## amorphous InGaZnO4 of low density (4.75 g/cm³), O atom (bonded to 4 In at 2.05 to 2.52 Å), defect-free, quenched sample 1
LAK on r2SCAN geometries results
remark: such values missed their lab check; a learned potential made the glass; the sign means little, as η is near 1
nuclear quadrupole coupling constant C_Q of ¹⁷O: -1.85 MHz